hexagonal Ge3SiC4 in P-6m2 (uniaxial [11-20] strain of +2%) was studied in DFT-LDA, where its hole mass (harmonic mean over directions) equals 0.574 m_e.